Computed values

HSE predicts that monoclinic NbCaBa$_2$O$_6$ in C2/m (-4.5% [100] uniaxial strain, lateral dimensions fixed) has a density of states within about 0.2 eV of the Fermi level of 0.645 states/eV per atom, an energy relative to the unstrained cell of 17.74 meV/atom and a uniaxial stress, positive in tension of -9.306 GPa. GGA-PBEsol predicts that monoclinic Al$_4$Ga$_2$PNAs$_4$ in Cm (applied [001]–[010] shear of +3%) has a lowest optical phonon at the zone centre (negative if imaginary) of 72.80 cm⁻¹. r²SCAN predicts that orthorhombic Zn$_3$SeTe$_2$ in Imm2 has a hole mass (harmonic mean over directions) of 0.250 m_e. GGA-PBEsol gives tetragonal Al$_3$P$_2$Sb in I$\bar{4}$m2 (uniaxial strain ∥ [001]: +2%) an energy relative to the unstrained cell of 1.960 meV/atom and a uniaxial stress, positive in tension of 1.419 GPa. r²SCAN predicts that BaSr3Co2Pd2N2 in Fmmm has a volume of 21 Å³/atom. HSE gives tetragonal PtLaSi in I4$_1$md (remark: without LO-TO splitting) a top optical phonon of 323 cm-1. BLYP predicts that V3PtB4 in Pmmm (remark: doubtful: it includes the strain energy of another functional's geometry) has an energy of formation of -0.6 eV/atom. r²SCAN gives orthorhombic ZnHgSTe in I2$_1$2$_1$2$_1$ (uniaxial strain ∥ [001]: -0.75%) a lowest optical phonon at the zone centre (negative if imaginary) of 32.07 cm⁻¹, a mean lattice thermal conductivity at 300 K of 1.389 W/(m K) and a mean lattice thermal conductivity at 300 K with a single isotope of each element of 1.400 W/(m K). AM05 gives trigonal MgSr$_2$S$_3$ in P$\bar{3}$m1 (in the Ca$_2$MgS$_3$ lattice) a calculated band gap of 2.0 eV. r²SCAN gives AlMo$_2$C MAX phase a density of states within about 0.2 eV of the Fermi level of 0.457 states/eV per atom. MACE-MPA-0 (machine-learned potential) predicts that tetragonal Ga$_2$ZnNiLa in I$\bar{4}$m2 (remark: without LO-TO splitting) has a top optical phonon of 192 cm-1. GGA-PBEsol predicts that CuCdAlS3 in Cm has a shear modulus (Hill average) of 26.85 GPa, a Young's modulus (Hill average) of 72.25 GPa, a Poisson's ratio (Hill average) of 0.345, a longitudinal speed of sound in a polycrystal of 5.254 km/s and a transverse speed of sound in a polycrystal of 2.553 km/s.